Calculated properties

Compound; Space group; System; measured; Functional; Remark; Result
Pt2Ge2TeSe; P21; 2/2 SL; -; PET-MAD-S 1.6 (machine-learned potential); -; bulk modulus 121 GPa
TiCo; Pm-3m; -; a = 2.99 Å (A2, probably ordered as B2 type); PBEsol; -; "lattice constant a 2.937 Å; density 7.002 g/cm³; mean distance to the nearest neighbour 2.543 Å; mean distance from Ti to its 8 nearest neighbours 2.543 Å"
BaSrSb4; Pm; 1 + 1 superlattice; -; PET-OMat-S (machine-learned potential); -; formation energy -0.69 eV/atom
Hg2ZnCdS4; Cm; 1 + 1 superlattice; -; Stillinger-Weber (force field); -; bulk modulus 67 GPa
Al2NbTi; P4/mmm; 1/1 SL; -; PBEsol; -; "density of states within about 0.4 eV of the Fermi level 0.702 states/eV per atom; shear modulus (Hill average) 67.33 GPa; Young's modulus (Hill average) 173.6 GPa; elastic constant C11 264.1 GPa; elastic constant C12 54.24 GPa; elastic constant C13 99.42 GPa"
cubic LaAlO3; Pm-3m; -; LaAlO3 (perovskite, R-3c): formation enthalpy -1801.6 kJ/mol (298 K); PBEsol; -; formation energy -3.45 eV/atom
BaSrAg4Al2; C2/m; 2 + 2 superlattice; -; PET-OMat-S (machine-learned potential); -; bulk modulus 36 GPa
AgCuNb10; Cmmm; 2/2 SL; -; PET-MAD-S 1.6 (machine-learned potential); -; volume 17.5 Å³/atom
HgBaGe; P63/mmc; -; -; r2SCAN; -; volume 30.4 Å³/atom
Ag4Si2TeSSe4; Cm; 1/1 SL; -; B3PW91; -; median energy of the optical transitions 5.858 eV
CdZnS2; P4/mmm; 1/1 SL; -; r2SCAN; -; "density 5.428 g/cm³; mean distance to the nearest neighbour 2.644 Å; lattice constant a 3.741 Å; lattice constant c 5.288 Å; mean distance from Cd to its 6 nearest neighbours 2.645 Å; mean distance from Zn to its 6 nearest neighbours 2.645 Å"
AlTiB4; P6/mmm; 2/2 SL; -; r²SCAN+rVV10; doubtful: it includes the strain energy of another functional's geometry; formation energy -0.56 eV/atom
TiTa; Pm-3m; 1/1 SL; -; EAM (force field); -; volume 17.8 Å³/atom
PbPtPdYb; P4/mmm; 2/2 SL; -; PBEsol; 4f levels left out; calculated band gap 0.00 eV
YCaSeS; P4/mmm; 1/1 SL; -; MACE-MPA-0 (machine-learned potential); -; bulk modulus 67 GPa
RuCo3Y2Si4; P-4m2; -; -; PBEsol; -; formation energy -0.90 eV/atom